Computed values

bare monoclinic HfO2(-111), surface Hf atom (bonded to 6 O, and to O of the adsorbate; 1.3 Å below the adsorbate-free surface's top heavy atom) beside intact adsorbed H2O2, coverage 0.76 per nm² | PBEsol ΔSCF on r2SCAN+rVV10 geometries (remark: its lab check passed, but had no case like this; at best metastable, as a reacted form is lower; less sure for a transition metal in a compound) | core-level Hf 4f7/2 binding-energy shift (relative to the substrate's own line) 0.00 eV